We ran DFT-r2SCAN on Li2SnO3 (Cmmm) (+2.4% uniaxial strain along [100]) and found that its lowest zone-center optical phonon frequency (negative if imaginary) is 230.8 1/cm.

We ran DFT-HSE06 on ZnSe (Fm-3m) (+2% biaxial strain in the (001) plane) and found that its lowest zone-center optical phonon frequency (negative if imaginary) is -74.45 1/cm.

When Ra2ZrSnO6 (Fm-3m) is calculated with DFT-PBEsol, the lowest zone-center optical phonon frequency (negative if imaginary) is 92.58 1/cm, the average ε∞ is 4.801, the isotropically averaged refractive index n(λ → ∞) is 2.191 and the ne − no is 0.000.

When Nb4TaCN4 (P-6m2) is calculated with DFT-PBEsol, the lowest zone-center optical phonon frequency (negative if imaginary) is 97.96 1/cm, the ρab (phonon-limited, 300 K) is 15.82 μΩ-cm, the c-axis electron-phonon resistivity at 300 K is 62.85 μΩ-cm, the EPC constant λ is 0.197 and the conduction-electron mean free path at 300 K is 10.37 nm.